Calculated properties

Calculations on Rh in place of one Nb atom 0.7 Å below the Si-terminated NbSi2(10-12) surface with rev-vdW-DF2 (remark: this method missed its lab check on pure metals) yield a reaction energy ΔE for host + Rh(s) → Rh-substituted host + Nb(s) of -0.29 eV and an impurity segregation energy, E(this site) − E(same site type 4.1 Å deep) of -1.18 eV.
Calculations on one impact of a neutral 50 eV Ar atom on bare Cu(100) slab (incidence along the surface normal, lateral distance 0.95 Å to one Cu at the top and 1.75 Å to another Cu at the top, slab temperature 0 K) with r2SCAN+rVV10 on r2SCAN geometries (remark: not checked against measurements; an atom ended towards the impact's periodic image; one trajectory, not a mean) yield a post-impact energy of the relaxed slab and all species leaving it, kinetic energy excluded, with respect to the original slab and the isolated projectile of 1.93 eV.
With HSE06 on r2SCAN geometries, we obtain for an O atom (neighbours Ga at 1.82 Å (which has 3 O), Zn at 1.90 Å (4 O), Ga at 1.96 Å (5 O); 3.02 Å from the defect) at an O vacancy holding one H (charge 0; as H on metal; the missing O was bonded to 1 Ga and 3 Zn; nearest metals Zn at 1.8 Å, Zn at 1.9 Å, Ga at 1.9 Å, Ga at 2.9 Å and Zn at 3.0 Å) in a-GaZnO (Ga:Zn = 1:1) (remark: a learned potential made the glass; it may ionize in a larger cell; this form is never the stable one in HSE06) a spin-up minus spin-down s-electron count in the atomic PAW sphere of 0.008 electrons and a n_p↑ − n_p↓ within the atomic PAW sphere of 0.043 electrons.
Calculations on thermal ALD of NiSi on Ni/Si-terminated NiSi(010) (axes b < a < c) from Ni(dmap)2, then SiH4 (doses: 10 Pa for 2 s then 100 Pa for 10 s, with 5 s purges, dmap: 1-dimethylamino-2-propoxide) with a mean-field microkinetic model on optB88-vdW//rev-vdW-DF2 (worse than guessing on published processes) (remark: this model missed its lab check; growth from the precursor alone may be false; the precursor already loosens a ligand as it lands; the model has no sink for the precursor's carbon, so any that stays limits growth; saturation is unsure, as dense layers rebuild the surface; self-limited growth, off the film's composition, with solid SiO2 favoured; the amount may depend on the film's assumed reach; not yet steady) yield a net growth per cycle (GPC) of Ni at 100 °C of 18 atoms/nm² and a net growth per cycle (GPC) of Si at 100 °C of 36 atoms/nm².
With r2SCAN on HSE06 geometries, we obtain for N on O's site next to Y on Zr's site in monoclinic ZrO2 in P21/c (charge -1, spin 1/2, on the O site with 4 Zr at a mean 2.21 Å, about C1 symmetry, nucleus: Zr with 6 O at 2.07 to 2.25 Å and 1 N at 2.25 Å, 2.25 Å from the atom with the most spin) (remark: this charge is never the stable one; the sign means little, as η is near 1) an e²qQ/h (⁹¹Zr) of -21.3 MHz.
Calculations on Zr(NEtMe)4 adsorbed on bare Ti(0001) (molecularly adsorbed at 0.64 per nm²) with vdW-DF2 (remark: the same calculation in r2SCAN+rVV10 missed its lab check; at best metastable, as a reacted form is lower in r2SCAN+rVV10) yield an E_slab+ads − E_slab − E_ads,free of -2.23 eV.
Calculations on a C atom (in a molecule with no bond to the surface; bonded to H, 2 C and Mo; one of 12 alike) of intact adsorbed Mo(C6H6)2 on OH-terminated amorphous Al2O3 (7.2 OH nm⁻²) (0.90 nm⁻² coverage) with HSE06 ΔSCF on r2SCAN+rVV10 geometries (remark: its lab check passed, but had no case like this; one small patch, and a learned potential made the glass; the surface is metastable, as it has a lower form) yield an E_B(C 1s) (adsorbate-free surface E_vac = 0, calibrated to one experimental line) of 289.30 eV.
With PBE0-D3(BJ)//ωB97X-D3(BJ), we obtain for the complex of WOF3 with SiH3F produced in the gas-phase abstraction reaction between WOF4 and SiH3 (multiplicity = 2) (remark: not checked against measurements; strong spin-orbit coupling is left out) a relative enthalpy ΔH at 298 K (isolated reactants taken as zero) of -125.1 kJ/mol.
With harmonic transition-state theory on r2SCAN+rVV10//rev-vdW-DF2, we obtain for the reaction MoCp2Cl2* → Mo(cyclo[CCHCHCHCH])CpCl2* + H* on Mo(110) precovered with 5.7 CH3 per nm² (slab area 1.75 × 10⁻¹⁴ cm² per cell) (remark: the same calculation in rev-vdW-DF2 missed its lab check on clean surfaces' barriers; any barrier to entering the layer is left out; may be too fast, as any rise to the separated fragments isn't counted) a log10 of the reactive sticking coefficient at 300 °C, neglecting site blocking by the layer of 0.0.
With r2SCAN+rVV10, we obtain for polar orthorhombic (Pca21) ZrO2 with Y on 12.5% of the cation sites and W on 6.25% of the cation sites (zero stress, single Zr26Y4W2O64 SQS cell, homogeneous polarization switching with polar and spacer layers interchanged) an average relative displacement of anions and cations on polarization reversal of 0.525 Å and an effective charge per anion over the polarization reversal path of -1.96 e.
Calculations on a Sr–Cu defect pair (Sr_Hf–Cu_i) in monoclinic HfO2 in P21/c (charge +2, spin 1/2, about C1 symmetry, nucleus: O with 1 O at 2.09 Å and 4 Hf at 2.15 to 2.45 Å, 2.09 Å from the atom with the most spin) with hybrid DFT (HSE06) yield a N_p↑ − N_p↓ in the atom's PAW sphere of 0.340 electrons.
Calculations on a Cl atom (in Cl5Si2; bonded to Si; accepting an H bond from O; one of 4 alike) of the adsorbed product of the step O-H* + Si2Cl6 → O-Si(SiCl3)Cl2* + HCl (SiCl3 = trichlorosilyl) on hydroxylated hexagonal La2O3(0001), with 10.0 OH per nm² (coverage 0.83 per nm²) with PBEsol ΔSCF on r2SCAN+rVV10 geometries (remark: not checked against measurements; one of several forms of this termination; the surface is metastable, as it has a lower form; the product may have lower forms; a little less sure, as it converged slowly) yield a Cl 2p3/2 binding energy shift relative to Cl bonded to Si in gas-phase Si2Cl6 of -3.34 eV.
With r2SCAN+rVV10, we obtain for a surface Si atom (bonded to 3 C, and to S of the adsorbate; 0.1 Å above the adsorbate-free surface's top heavy atom) beside reacted EtSH (split into C2H5S (on Si) and H (on C)) on bare 4H-SiC(11-20) (0.93 nm⁻² coverage) (remark: other products may be lower) a Si-C bond length (min) of 1.82 Å, a longest Si–C bond length of 1.92 Å and an interatomic distance of the Si-S bond (substrate to adsorbate) of 2.15 Å.
With r2SCAN+rVV10, we obtain for one Ne atom in a-MgAl2O4 (site of lowest insertion energy in one supercell, nearest atom of the unperturbed glass 2.46 Å from its center, tightest contact Ne–Al 2.51 Å, thermal motion neglected) (remark: a learned potential made the glass) a net charge on the Ne atom by Bader partitioning of -0.06 e, a Δr_max of the host atoms of 0.09 Å and a distortion energy of the glass matrix of 0.05 eV.
Calculations on the gas-phase abstraction Rh(C5H4Et)(CO)2 + OH -> Rh(cyclo[C(CH2CH2)CHCHCHCH])(CO)2 + H2O with transition-state theory with Eckart tunneling on r2SCAN-D4//ωB97X-D3(BJ) (remark: not checked against measurements) yield a log10 rate constant (cm3 molecule-1 s-1, 100 °C, high-P limit) of -9.8, a log10 rate constant (cm3 molecule-1 s-1, 200 °C, high-P limit) of -10.4, a log10 rate constant (cm3 molecule-1 s-1, 300 °C, high-P limit) of -10.9 and a log10 rate constant (cm3 molecule-1 s-1, 400 °C, high-P limit) of -11.2.
With rev-vdW-DF2, we obtain for the reaction N2O* → NO* + N* on Rh(111) precovered with 9.9 CO per nm² (1.01 nm² cell) (remark: this method missed its lab check on clean surfaces' barriers; the barrier may be too high, as the path starts above the reactants' lowest state; the barrier may be too low, as DFT didn't follow the whole path; an earlier saddle may be higher) an activation energy from the adsorbed reactant of 0.78 eV, a reverse activation barrier from the separately adsorbed products of 1.43 eV, a transition-state energy relative to the gas-phase reactant of 0.24 eV and a change in transition-state energy from the clean surface, with both energies relative to the gas of 0.64 eV.